| Compound | Symmetry | System | experiment | Functional | Remark | Surface formation energy [J m⁻²] |
|---|---|---|---|---|---|---|
| bismuth phosphate(0 0 1) surface | Cmcm | film 14.4 angstroms in thickness | - | DFT-r2SCAN | - | 0.41 |
| AgPb | Pm-3m | (110) surface, 10.4 Å film | - | WC | doubtful: it includes the strain energy of another functional's geometry | 0.57 |
| rock-salt InP | Fm-3m | (001) surface, 8.3 Å film | InP (F-43m): surface energy = 0.86 J/m² (single crystal, (110) face, indentation bend fracture) | DFT (LDA) | doubtful: it includes the strain energy of another functional's geometry | 0.63 |
| Mg₃O₂Se(11-20) surface | P-3m1 | film 8.3 angstroms in thickness | - | DFT-PBE | - | 0.54 |
| N-phase sodium niobate(11-20) surface | - | film 5.5 angstroms in thickness | - | DFT-PBE | doubtful: it includes the strain energy of another functional's geometry | 0.74 |
| Pt2GeSi | Pmn21 | (100) surface, 7.3 Å film | - | DFT-PBE | doubtful: it includes the strain energy of another functional's geometry | 1.39 |
| InCu3O2 | R-3m | (0001) surface, 9.7 Å film | - | DFT-PBEsol | - | 0.17 |
| ordered In₀.₅Sc₀.₅N(11-20) surface | P3m1 | film 7.1 angstroms in thickness | - | DFT-PBEsol | - | 1.54 |
| Cr2GaC MAX phase | P63/mmc | (10-10) surface, 9.8 Å film | - | DFT-PBEsol | - | 2.86 |
| VW₂Si₆(0 1 0) surface | C2/m | film 6.7 angstroms in thickness | - | MACE-MPA-0 (machine-learned potential) | - | 1.87 |
| EuGe2-type CaSi2 | P-3m1 | (11-20) surface, 9.7 Å film | - | DFT-PBEsol | - | 0.88 |
| D019 Ni₃Sn(0001) surface | - | film 8.4 angstroms in thickness | - | PET-OMat-S (machine-learned potential) | - | 1.40 |
| IrSbTe | Pca21 | (100) surface, 12.8 Å film | - | DFT-PBEsol | - | 1.19 |
| Rb₂PtC₂(11-20) surface | P-3m1 | film 11.0 angstroms in thickness | - | DFT-PBEsol | doubtful: it includes the strain energy of another functional's geometry | 0.32 |
| rock-salt strontium oxide(1 1 0) surface | - | film 7.2 angstroms in thickness | - | rigid-ion Morse (force field) | - | 1.09 |
| ordered AlP₀.₅As₀.₅(11-20) surface | R3m | film 6.0 angstroms in thickness | - | PET-OMAD-S (machine-learned potential) | - | 0.93 |